* lithium cadmium oxide Li2CdO2 (P-3m1, #164): r2SCAN+rVV10 formation energy -1.7 eV per atom
* CaCrO3 (Pnma): GGA-PBE formation energy -2.4 eV per atom
* KPtSi3 (I4mm): r²SCAN formation energy -0.3 eV per atom
* GdRuC2 (Cmcm): r²SCAN formation energy -0.3 eV per atom